Computed values

CH<sub>3</sub>NCH(O)O* fragmentation step giving CH<sub>3</sub>N* + HCOO* on an Cu(111) slab by rev-vdW-DF2 → breaking N-C bond distance at the TS 1.92 Å, ν‡ (magnitude of the imaginary frequency, fixed slab) 430 cm-1, q<sub>Bader</sub>(ads) at the TS -1.40 e, zero-point energy contribution to the forward activation barrier -0.05 eV